DFT results

Task: estimate the PBE+D3(BJ) result for TiHfN2Cl2 (Pmm2, orthorhombic).
Answer: Hill shear modulus 34.32 GPa and polycrystalline Young's modulus (Hill) 82.43 GPa

Q: What does PET-OMat-S (machine-learned potential) give for Y2CaTe3Se (Pm, monoclinic)?
A: The Hill shear modulus is 22.46 GPa, the polycrystalline Young's modulus (Hill) is 55.39 GPa, the Γ-point frequency of the computational cell's topmost phonon branch is 200.8 cm^-1, the enthalpy of mixing ΔH_mix from the P2/m end members CaY2Te4 and CaY2Se4 is 7.068 meV/atom, the isotropic Poisson ratio (VRH) is 0.233 and the polycrystalline longitudinal sound velocity is 3.639 km s⁻¹.

Q: What does MACE-MPA-0 (machine-learned potential) give for MoRe3Sb2S4 (Pm, monoclinic)?
A: The Hill shear modulus is 43.95 GPa, the polycrystalline Young's modulus (Hill) is 109.9 GPa, the Γ-point frequency of the computational cell's topmost phonon branch is 380.0 cm^-1, the enthalpy of mixing ΔH_mix from the P21/m end members Mo2SbS2 and Re2SbS2 is 2.901 meV/atom, the isotropic Poisson ratio (VRH) is 0.251 and the polycrystalline longitudinal sound velocity is 3.813 km s⁻¹.

Q: What does DFT (PBEsol) give for CoIrSi2 (P21, monoclinic) (remark: doubtful)?
A: The Hill shear modulus is 93.74 GPa, the polycrystalline Young's modulus (Hill) is 251.0 GPa, the isotropic Poisson ratio (VRH) is 0.339, the polycrystalline longitudinal sound velocity is 6.013 km s⁻¹, the polycrystalline shear wave velocity is 2.969 km s⁻¹ and the Debye temperature (elastic) is 433.5 K.

Q: What does PET-OMat-S+D3(BJ) (machine-learned potential) give for SiGe5N8 (R-3m, rhombohedral)?
A: The Hill shear modulus is 185.5 GPa, the polycrystalline Young's modulus (Hill) is 437.3 GPa, the Γ-point frequency of the computational cell's topmost phonon branch is 836.1 cm^-1, the enthalpy of mixing ΔH_mix from the Fd-3m end members Si3N4 and Ge3N4 is 1.565 meV/atom, the isotropic Poisson ratio (VRH) is 0.179 and the empirically predicted hardness H_V is 28.00 GPa.

Task: estimate the SevenNet-0 (machine-learned potential) result for Zr2HfSi3O12 (P2, monoclinic).
Answer: Hill shear modulus 24.47 GPa, polycrystalline Young's modulus (Hill) 62.72 GPa, Γ-point frequency of the computational cell's topmost phonon branch 1049 cm^-1, enthalpy of mixing ΔH_mix from the P2 end members HfSiO4 and ZrSiO4 -0.807 meV/atom, isotropic Poisson ratio (VRH) 0.281 and polycrystalline longitudinal sound velocity 4.747 km s⁻¹

Q: What does PET-MAD-S 1.6 (machine-learned potential) give for K5Cl3Br2 (C2/m, monoclinic)?
A: The Hill shear modulus is 10.51 GPa, the polycrystalline Young's modulus (Hill) is 26.12 GPa, the isotropic Poisson ratio (VRH) is 0.243, the polycrystalline longitudinal sound velocity is 3.652 km s⁻¹, the polycrystalline shear wave velocity is 2.128 km s⁻¹ and the Debye temperature (elastic) is 219.0 K.

Task: estimate the PET-OMAD-S (machine-learned potential) result for MoSiC2 (P63mc, hexagonal).
Answer: Hill shear modulus 77.69 GPa, polycrystalline Young's modulus (Hill) 207.6 GPa, elastic stiffness c11 304.0 GPa, elastic stiffness c12 127.9 GPa, elastic stiffness c13 168.2 GPa and elastic stiffness c33 391.3 GPa

Q: What does MACE-MPA-0+D3(BJ) (machine-learned potential) give for Zr2SrBaO6 (Cmcm, orthorhombic)?
A: The Hill shear modulus is 78.96 GPa, the polycrystalline Young's modulus (Hill) is 201.6 GPa, the Γ-point frequency of the computational cell's topmost phonon branch is 760.5 cm^-1, the isotropic Poisson ratio (VRH) is 0.277, the polycrystalline longitudinal sound velocity is 6.698 km s⁻¹ and the polycrystalline shear wave velocity is 3.721 km s⁻¹.

Q: What does GFN1-xTB (tight binding) give for GaIn2AlP4 (Pm, monoclinic)?
A: The Hill shear modulus is 31.37 GPa, the polycrystalline Young's modulus (Hill) is 82.17 GPa, the isotropic Poisson ratio (VRH) is 0.310, the empirically predicted hardness H_V is 4.737 GPa, the polycrystalline longitudinal sound velocity is 5.387 km s⁻¹ and the polycrystalline shear wave velocity is 2.829 km s⁻¹.

Q: What does MACE-MPA-0 (machine-learned potential) give for Bi4Hg2SrBa3 (Cm, monoclinic)?
A: The Hill shear modulus is 10.06 GPa, the polycrystalline Young's modulus (Hill) is 26.41 GPa, the Γ-point frequency of the computational cell's topmost phonon branch is 112.8 cm^-1, the enthalpy of mixing ΔH_mix from the Ibam end members Ba2HgBi2 and Sr2HgBi2 is 5.907 meV/atom, the isotropic Poisson ratio (VRH) is 0.312 and the polycrystalline longitudinal sound velocity is 2.268 km s⁻¹.

Q: What does MACE-MPA-0+D3(BJ) (machine-learned potential) give for As4S3Se3 (Cm, monoclinic)?
A: The Hill shear modulus is 11.04 GPa, the polycrystalline Young's modulus (Hill) is 28.74 GPa and the isotropic Poisson ratio (VRH) is 0.301.